Simulation summary

When the dissociation of adsorbed H₂O₂ into adsorbed OOH and H on CH₂CHCH₂-precovered Rh(111) (3.0 CH₂CHCH₂ per nm²) (1.01 nm² cell) is calculated with rev-vdW-DF2 (remark: this method missed its lab check on clean surfaces' barriers; a reactant or product has no intact minimum; the clean surface's value is doubtful), the transition-state destabilization relative to the clean surface, both energies referenced to the gas (positive = less stable) is 0.07 eV. When SiH₄* + F* → SiH₃* + HF* on Si-terminated NbSi₂(10-12) with a F precoverage of 16.3 per nm² (1.53 nm² cell) is calculated with rev-vdW-DF2 (remark: this method missed its lab check on clean surfaces' barriers; the layer has a lower arrangement that the search missed; the surface itself rearranges; the layer rearranges into a higher form than its reference, and a lower one may exist; may include a further rebuilding of the surface; only an estimate, as no saddle converged; it binds differently on the clean surface), the transition-state destabilization relative to the clean surface, both energies referenced to the gas (positive = less stable) is 2.17 eV. When the bond-breaking step IrCl(CO)₃* → Ir(CO)₃* + Cl* on zinc-precovered iridium (111), 15.5 Zn nm⁻² (1.03 nm² cell) is calculated with RPBE//rev-vdW-DF2 (remark: DFT didn't follow the whole path; it binds differently on the clean surface), the transition-state destabilization relative to the clean surface, both energies referenced to the gas (positive = less stable) is 1.54 eV. When the reaction Ru(dmpd)* → Ru* + dmpd* on Ru(10-15) precovered with 13.3 O per nm² (1.35 nm² cell, dmpd: 2,4-dimethylpentadienyl) is calculated with optB88-vdW//rev-vdW-DF2 (remark: the same calculation in rev-vdW-DF2 missed its lab check on clean surfaces' barriers; the surface itself rearranges; the layer rearranges into a higher form than its reference, and a lower one may exist; the search may have missed a lower arrangement of the layer; the clean surface was searched harder than the layer; only an estimate, as no saddle converged; it binds differently on the clean surface; the clean surface's value is doubtful), the transition-state destabilization relative to the clean surface, both energies referenced to the gas (positive = less stable) is 4.42 eV.